Computed values

Q: What does r2SCAN give for a Zn atom (bonded to 4 O; 3.50 Å from the defect) at an O vacancy (charge 0; the missing O was bonded to 1 In and 2 Zn; nearest metals In at 1.2 Å, Zn at 1.8 Å, Zn at 1.8 Å, In at 3.4 Å and Zn at 3.5 Å) in a-InZnO (In:Zn = 1:1) (remark: not checked against measurements; a learned potential made the glass; with the core hole its sign may differ)?
A: The Zn 1s binding energy shift without final-state effects, relative to the Zn average in the defect-free film is -0.13 eV and the initial-state zinc 1s core-electron binding energy minus that of the same atom without the defect is -0.31 eV.

Task: estimate the RPBE on rescaled r2SCAN geometries result for a self-supporting film (orientation (100), thickness 1.5 nm) of triniobium aluminide in #223 (thickness: 11 atomic layers, termination: Al/Nb on each face, T = 300 K, J ∥ more conductive in-plane <100> axis) (remark: not checked against measurements; functionals differ widely on its moments).
Answer: ballistic conductance per unit width at E − E_F = -0.2 eV 8.00 G₀/nm, ballistic conductance per unit width at E − E_F = -0.1 eV 7.51 G₀/nm, ballistic conductance per unit width at E − E_F = +0.1 eV 6.46 G₀/nm and ballistic conductance per unit width at E − E_F = +0.2 eV 6.37 G₀/nm

Q: What does optB88-vdW//rev-vdW-DF2 give for the step TiBr₄* + SiI₃* → TiBr₃* + SiBrI₃* on the Si-terminated (210) facet of TiSi (axes b < c < a) (remark: the same calculation in rev-vdW-DF2 missed its lab check; an adsorbate has partly split; close to its periodic image, so may depend on the cell's size)?
A: The E_a relative to separately adsorbed reactants is 1.12 eV.

Task: estimate the binary-encounter-Bethe (BEB) theory on G0W0 levels//ωB97X-D3(BJ) result for gaseous SeO(OH) (name: hydroxooxoselenium) (remark: this method missed its lab check).
Answer: peak value of the total electron ionisation cross-section Q_ion 7.22 Å²

Q: What does r2SCAN+rVV10 give for anatase TiO2 with 1 Lu for Ti and 1 Ta for Ti in 16 formula units (lowest arrangement found, stress-free, space group Pm) (remark: not checked against measurements; 4f levels left out)?
A: The relative contribution of O orbitals to the VB edge is 0.96 and the relative contribution of Ti orbitals to the CB edge is 0.97.

Q: What does PBE0-D3(BJ)//ωB97X-D3(BJ) give for the gas-phase dissociative ionization e⁻ + Pt(NH2)(acac) → Pt(NH2)⁺ + acac + 2 e⁻ (acac: acetylacetonato) (remark: not checked against measurements)?
A: The minimum energy thermochemically required for the reaction at 0 K is 11.91 eV.

Task: estimate the transition-state theory on PBE0-D3(BJ) result for the gas-phase reaction Zr(OtBu)4 + NH3 → Zr(NH2)(OtBu)3 + tBuOH (remark: not checked against measurements; the saddle lies below the separated products; the barrier from the reactants' complex may be much higher).
Answer: decadic logarithm of the rate per molecule (s⁻¹) at T = 400 °C with 100 Pa of the co-reactant -2.5

Q: What does CCSD(T)//ωB97X-D3(BJ) give for the gas-phase ion-pair formation e⁻ + NiCpF → NiF⁻ + Cp⁺ + e⁻ (remark: not checked against measurements; a ground state's spin is unsure; an electronic state is unsure)?
A: The minimum energy thermochemically required for the reaction at 0 K is 11.02 eV.

Task: estimate the r2SCAN result for a Mg-vacancy complex in diamond (carbon) (net spin moment: 3 μB for charge -1, 2 μB for charge -2) (remark: the spin is unsure).
Answer: ΔQ in the one-dimensional configuration coordinate diagram (-1/-2) 0.39 amu^½ Å and largest shift in atomic position between the relaxed -1 and -2 charge states 0.04 Å

Q: What does r2SCAN with semicore states give for an O atom (bonded to 1 Ga and 3 Zn at 1.88 to 2.09 Å) in a-GaZnO (Ga:Zn = 1:1) (non-defective cell, melt-quench realization 6) (remark: such values missed their lab check; a learned potential made the glass)?
A: The ¹⁷O quadrupolar coupling constant C_Q is -2.66 MHz.

Q: What does optB86b-vdW on r2SCAN geometries give for Ca diffusion by exchange with a vacancy in molybdenum monophosphide in #187 (on the Mo sublattice, in a pair with one Mo vacancy) (remark: not checked against measurements; a structure wasn't relaxed in its final electronic state; activation energies built on it missed their lab check)?
A: The barrier to migration parallel to the (001) plane is 3.94 eV, the upper-bound activation energy for migration in three dimensions is 5.46 eV and the peak energy of the highest impurity–vacancy exchange step, measured from the most strongly bound impurity–vacancy pair is 1.37 eV.

Q: What does rev-vdW-DF2 give for the band of the umbrella of CH3 bonded to O (2 modes per cell) at the reacting site after the step Si-H* + SiPh(OMe)3 → Si-SiPh(OMe)2* + MeOH on H/Si(100)-(2×1) at 1 ML coverage (one H on each dimerized Si) (computational cell 1.2 nm² in area) (remark: the product may have lower forms)?
A: The harmonic freq. (intensity-weighted avg.) is 1418 cm-1.

Task: estimate the HSE06 result for an Er-for-Zr substitution in ordered Hf₀.₅Zr₀.₅O₂ in #2 (alloy with ordered site occupancies) (remark: a charge may not be stable; a further charge may be stable; not checked against measurements).
Answer: highest stable charge state 1 e

Q: What does r2SCAN+rVV10 on r2SCAN geometries give for an extra Co atom in amorphous Al2SiO5 (charge +2, mean over cells) (remark: not checked against measurements; a learned potential made the glass)?
A: The E_m for migration 10 Å away from the lowest-energy site is 2.38 eV.

Task: estimate the DD-RSH-CAM result for a Gd-for-B substitution in zinc-blende boron monophosphide (remark: not converged with the cell's size).
Answer: no-phonon line energy for electron trapping by the defect in charge state +1 1.56 eV, Franck–Condon relaxation energy on electron trapping by the +1 charge state 0.13 eV, average vibrational quantum for electron capture by a centre of charge +1 51 meV, lower bound on the HR factor for electron capture at charge +1 2.6, configuration-coordinate crossing-point barrier for electron capture by the +1 charge state 3.91 eV and vertical emission energy for radiative electron capture by the +1 state 1.43 eV

Q: What does ωB97M-V/SMD//B3LYP-D4 give for aqueous Si(OH)2-CH2 in the ring Si(OH)2CH2(SiH2CH2) (before any attack on the bond shown by the dash)?
A: The Si-C WBO (bond to leaving group) is 0.78, the IAO atomic charge at the Si centre is 1.72 e, the leaving C atom charge (IAO) is -1.14 e, the energy of the highest occupied molecular orbital is -10.122 eV and the LUMO eigenvalue (state may have diffuse character) is 0.829 eV.

Q: What does r2SCAN give for Cr diffusion by exchange with a vacancy in ditantalum carbide in #164 (on the Ta sublattice, in a pair with one Ta vacancy) (remark: this method missed its lab check)?
A: The activation energy of diffusion at a fixed vacancy concentration is 2.96 eV.

Q: What does r2SCAN give for V_Ga near the HfO₂/(110)-oriented GaAs interface (distance into GaAs from interface 2 of 1.1 Å, interface 2 being the lower (110) face of GaAs against HfO₂, neighbours 3 As + 1 O) (remark: one site in one model; includes a wider rearrangement of the stack; the defect moves or rebonds away from this site; not converged with the cell's size; the same calculation in HSE06 missed its lab check)?
A: The effective electron correlation energy, U_eff, of the defect in charge state -1 is 1.23 eV and the effective electron correlation energy, U_eff, of the defect in charge state -2 is -0.99 eV.

Q: What does RPBE//r2SCAN+rVV10 give for the removal of one surface atom as GaH3(g) on initially bare GaAs(110), after adsorbing 8.9 H per nm² (1.35 nm² cell) (remark: not checked against measurements; an upper bound)?
A: The removal energy at the easiest site found, with any ligands taken from the surface is 3.50 eV.

Task: estimate the rev-vdW-DF2 result for the reaction Al(CH3)Cl* → AlCl* + CH3* on Al-terminated D023-ZrAl3(110) (remark: this method puts whole depositions too far uphill).
Answer: Δ_rE for separately adsorbed species 0.43 eV

Task: estimate the ωB97M-V//r2SCAN+rVV10 result for the etch step (*O)3SiF + HF(g) + NH3(g) → (*O)2SiF2 + *OH + NH3(g) (HF breaking the Si-O back bond, with NH3 as the proton's relay) on hydroxylated low-cristobalite SiO₂(101) with 4.9 non-geminal silanols per nm² (periodic surface cell, 1.63 nm² in area) (remark: not checked against measurements; a proton is already shared or passed in the adsorbed state).
Answer: ΔE_co-ads of the two molecules prior to reaction (negative means binding) -1.44 eV

Task: estimate the r2SCAN+rVV10//rev-vdW-DF2 result for the reaction AlH3(N(CH3)3)* → AlH2(N(CH3)3)* + H* on Al-terminated RuAl(100) precovered with 3.1 (Cp) per nm² (slab area 1.61 × 10⁻¹⁴ cm² per cell) (remark: the same calculation in rev-vdW-DF2 missed its lab check on clean surfaces' barriers).
Answer: activation energy from the adsorbed reactant 1.34 eV and E_a,app (from the gas-phase reactant) -0.05 eV

Q: What does PBE0-D3(BJ)/SMD//B3LYP-D4 give for the aqueous cleavage of the Si-N bond of Si(NH2)3-NH2 (a cluster model of silicon nitride) by F⁻ (no further explicit waters, etchant at 1 mol/L, associative path) (remark: this method missed its lab check; with so few waters the barrier may be far off; ωB97M-V's Si-N barriers are far below those from measured etch rates)?
A: The Gibbs free energy barrier at 25 °C (largest rise from the reactants or any preceding minimum) is 109.2 kJ/mol and the log10 of the pseudo-first-order Eyring rate constant per bond in s⁻¹ at 25 °C and 1 mol/L etchant is -6.3.

Task: estimate the r2SCAN with half a core hole result for an O atom (neighbours Ga at 1.82 Å (which has 4 O), Ga at 1.84 Å (4 O), In at 2.52 Å (6 O)) in a-InGaO (In:Ga = 1:2) (no defects, quench #7, broadening = 1 eV, energy calibrated to expt. ZnO peak) (remark: such values missed their lab check; a learned potential made the glass).
Answer: rising-edge energy at 0.25 Mb in the O K-edge absorption spectrum 532.11 eV, normalized first moment of the O K-edge XAS spectrum over 528–548 eV 538.55 eV, energy of the 1st of 2 peaks in the oxygen K-edge X-ray absorption spectrum 534.7 eV and position of the 2nd of 2 oxygen K-edge absorption peaks 537.7 eV

Task: estimate the HSE06 on r2SCAN geometries result for an H atom (of a hydroxyl; nearest O at 1.016 and 2.77 Å; its O has Zn at 2.10 Å (which has 4 O), In at 2.15 Å (5 O), In at 2.23 Å (5 O); H at 1.260 Å) at two interstitial H from a split H2 (charge 0; as one H on metal and a hydroxyl; the metals nearest to either H are Zn at 1.8 Å, In at 2.0 Å, Zn at 2.5 Å, In at 2.6 Å and In at 2.6 Å) in amorphous In-Zn oxide (In:Zn = 2:1) (remark: such values missed their lab check, which had only other elements; a learned potential made the glass).
Answer: ²H quadrupole coupling constant C_Q 0.173 MHz and EFG tensor asymmetry 0.05

Q: What does r2SCAN+rVV10 give for wurtzite Al0.75Sc0.25N with Zn on 8.33% of the cation sites and Zr on 8.33% of the cation sites (stress-free, one quasi-random Al28Sc12Zr4Zn4N48 cell, uniform polarization reversal through the layered hexagonal structure)?
A: The mean anion displacement relative to the cations is 1.048 Å and the effective anion charge averaged over the switching path is -3.02 e.

Task: estimate the r2SCAN+rVV10 result for the reaction O-H* + SiH3(NiPr2) → O-SiH3* + HNiPr2 (first ligand exchange) on Si₀.₅Ge₀.₅(100) with dimer Si sites terminated by OH and dimer Ge sites by H, in a side-to-side alternating pattern along the row (slab model with a 1.22 nm² lateral cell) (remark: this method missed its lab check on barriers; one random arrangement of the alloy).
Answer: forward reaction barrier from the adsorbed state 0.40 eV, transition-state energy relative to the separated reactants -0.33 eV, E_b,rev referenced to the adsorbed products 0.86 eV and maximum uphill energy along the full pathway through desorption, from any state to any later one 0.40 eV

Task: estimate the HSE06 on r2SCAN geometries result for migration of the Ag interstitial in niobium(III) nitride in #187 (remark: not checked against measurements; a lower, disordered structure isn't counted; a hybrid on so coarse a k-mesh is unreliable in a metal).
Answer: barrier to migration parallel to the (001) plane 1.66 eV

Task: estimate the HSE06 ΔSCF on r2SCAN+rVV10 geometries result for a C atom (bonded to 2 H, C and Ru) of intact adsorbed RuCpEt(CO)2 on hydroxylated monoclinic HfO2(-111), with 2.3 terminal OH and 2.3 bridging OH per nm² (coverage 0.76 per nm²) (remark: its lab check passed, but had no case like this).
Answer: C 1s BE (vs. E_vac of the adsorbate-free surface, one-point calibration to experiment) 289.18 eV

Q: What does PBEsol on HSE06 geometries give for a Pd-for-Si substitution in β-trisilicon tetranitride (charge +1, spin 1/2, about Cs symmetry, nucleus: N with 2 Si at 1.72 to 1.74 Å and 1 Pd at 1.96 Å, 1.96 Å from the atom with the most spin, mean of 2 alike)?
A: The a_iso(¹⁴N) is 4.83 MHz, the nitrogen-14 anisotropic hyperfine parameter (A∥ − a)/2 is 6.80 MHz, the ¹⁴N nuclear quadrupole coupling constant is 3.12 MHz and the integrated spin magnetization in the atom's Voronoi volume is 0.121 electrons.

Q: What does HISS give for a Se vacancy with added 2 F near the interface of amorphous Al2O3 on monolayer WSe2 (z = 1.6 Å into the WSe₂ monolayer, with z = 0 at interface 1) (remark: one site in one model; a metastable level in HSE06; the passivant doesn't stay bonded at the defect; the same calculation in HSE06 missed its lab check)?
A: The trap energy above the valence band of 1L WSe₂, -2/-3 transition is 1.44 eV.

Q: What does optB88-vdW//rev-vdW-DF2 give for the CH₂CC(O)O + O → CHCC(O)O + OH reaction with all species adsorbed on Ir(100) (remark: not checked against measurements)?
A: The Δ_rE for separately adsorbed species is -0.15 eV.